DFT results

According to r2SCAN+rVV10, the (100) surface of SrFeRhAs2 (space group I-4m2) (7.9 Å film) (remark: doubtful: it includes the strain energy of another functional's geometry) has a surface formation energy of 0.96 J/m².
At the GGA-PBEsol level, the neutral arsenic vacancy (site 3 of 3) in Ga₇P₂As₃Sb₂ (space group P1, no. 1) (simulation box of 28 atoms) (remark: doubtful) shows a total spin magnetic moment of the cell of 0.330 μB and a maximum local spin moment of 0.060 μB.
According to DFT-LDA, the (001) surface of uranium antimonide (USb) (space group Fm3̄m, no. 225) (thickness t = 9.1 Å) has a magnetic moment of 1.31 μB per atom.
According to WC, a strontium-for-potassium substitution in Ag₃KRb₂Sb₂ (space group R3̄m, no. 166) (1-in-4 replacement) (remark: doubtful: it includes the strain energy of another functional's geometry) has a substitutional energy of 0.27 eV.
At the HSE level, a germanium-for-tin substitution (site 3 of 3) in Sn₄Zn₃AgCa₂ (space group C222, no. 21) (1-in-12 replacement) shows a D(E) averaged from about 0.4 eV below to about 0.4 eV above E_F of 0.200 states/eV per atom.
According to HSE, a neutral Ge vacancy (site 5 of 6) in Sn2Ge6Se7Te (space group Pm) (32-atom cell, from the pure elements) (remark: doubtful: it includes the strain energy of another functional's geometry) has a formation enthalpy of 2.00 eV.
At the r2SCAN+SOC level, VHf₃C₄ (space group Pm3̄m, no. 221) shows a D(E) averaged from about 0.4 eV below to about 0.4 eV above E_F of 0.335 states/eV per atom.
At the DFT-LDA level, a bismuth-for-arsenic substitution (site 3 of 3) in Ga₇P₂As₅ (space group I4̄m2, no. 119) (1-in-10 replacement) (remark: doubtful: it includes the strain energy of another functional's geometry) shows a substitutional energy of 1.13 eV.